DFT results

antipolar orthorhombic (Pbca) ZrO2 with Sr on 3.12% of the cation sites and compensating vacancies on 1.56% of the O sites, clamped to the polar phase's (111) plane at -2% biaxial strain, in its own lowest orientation, one quasi-random Zr31SrO63 cell by DFT-PBEsol (remark: not checked against measurements) => energy relative to the polar Pca21 film -18.7 meV per formula unit
tetragonal P42/nmc ZrO2 with Ca substituting 3.12% of the cation sites and charge-compensating vacancies on 1.56% of the O sites, epitaxially strained to the (111) plane of the polar phase at -1% biaxial strain, in its own lowest-energy orientation, single Zr31CaO63 SQS by DFT-r2SCAN (remark: the same calculation in r2SCAN+rVV10 missed its lab check) => energy relative to the polar Pca21 film 12.6 meV per formula unit
HfO2 (polar orthorhombic Pca2₁) doped with Mg on 3.12% of the cation sublattice and charge-balanced by vacancies on 1.56% of O sites, epitaxially strained to the (001) plane of the polar phase at -1% biaxial strain, in its own lowest-energy orientation, single Hf31MgO63 SQS by DFT-r2SCAN (remark: not checked against measurements) => energy relative to the polar Pca21 film 0.0 meV per formula unit
ZrO2 (polar orthorhombic Pca2₁) doped with Sc on 6.25% of the cation sublattice and charge-balanced by vacancies on 1.56% of O sites, epitaxially strained to the (001) plane of the polar phase at +3% biaxial strain, in its own lowest-energy orientation, single Zr30Sc2O63 SQS by DFT-PBEsol (remark: not checked against measurements) => energy relative to the polar Pca21 film -21.4 meV per formula unit
tetragonal (P42/nmc) ZrO2, clamped to the polar phase's (001) plane at +1% biaxial strain, in its own lowest orientation by HSE06 on r2SCAN+rVV10 geometries (remark: the same calculation in r2SCAN+rVV10 missed its lab check) => energy relative to the polar Pca21 film 40.4 meV per formula unit
ZrO2 with the monoclinic P21/c structure and 6.25% cationic substitution by Ge, epitaxially strained to the (111) plane of the polar phase at -2% biaxial strain, in its own lowest-energy orientation, single Zr30Ge2O64 SQS by r2SCAN+rVV10 (remark: not checked against measurements; the monoclinic phase is strongly distorted) => energy relative to the polar Pca21 film -23.9 meV per formula unit
tetragonal P42/nmc Hf0.5Zr0.5O2 with Ca substituting 3.12% of the cation sites and charge-compensating vacancies on 1.56% of the O sites, epitaxially strained to the (001) plane of the polar phase at 0% biaxial strain, in its own lowest-energy orientation, single Zr16Hf15CaO63 SQS by HSE06 on r2SCAN+rVV10 geometries (remark: the same calculation in r2SCAN+rVV10 missed its lab check) => energy relative to the polar Pca21 film 43.5 meV per formula unit
tetragonal HfO2:Ti (P42/nmc, Ti at 6.25% of cations), epitaxially strained to the (001) plane of the polar phase at -3% biaxial strain, in its own lowest-energy orientation, single Hf30Ti2O64 SQS by r2SCAN+rVV10 (remark: this method missed its lab check; the tetragonal cell is distorted, and is tetragonal only on average) => energy relative to the polar Pca21 film 26.3 meV per formula unit
monoclinic P21/c HfO2 with 3.12% cation-site Ba doping and 1.56% of O sites vacant for charge compensation, epitaxially strained to the (111) plane of the polar phase at +2% biaxial strain, in its own lowest-energy orientation, single Hf31BaO63 SQS by DFT-PBEsol (remark: not checked against measurements) => energy relative to the polar Pca21 film -15.9 meV per formula unit
monoclinic P21/c HfO2 with uncompensated V_O on 1.56% of the O sites, coherent with the polar phase's (111) plane at +2% biaxial strain, in its own energetically preferred orientation, Hf32O63 simulation cell by HSE06 on r2SCAN+rVV10 geometries (remark: not checked against measurements) => energy relative to the polar Pca21 film 0.1 meV per formula unit
antipolar o-HfO2 (Pbca) with Ce substituted at 6.25% of the cation sites, epitaxially strained to the (001) plane of the polar phase at -2% biaxial strain, in its own lowest-energy orientation, single Hf30Ce2O64 SQS by HSE06 on r2SCAN+rVV10 geometries (remark: not checked against measurements) => energy relative to the polar Pca21 film -48.7 meV per formula unit
antipolar orthorhombic (Pbca) ZrO2 with Al on 6.25% of the cation sites and compensating vacancies on 1.56% of the O sites, clamped to the polar phase's (001) plane at -2% biaxial strain, in its own lowest orientation, one quasi-random Zr30Al2O63 cell by DFT-r2SCAN (remark: not checked against measurements) => energy relative to the polar Pca21 film -10.5 meV per formula unit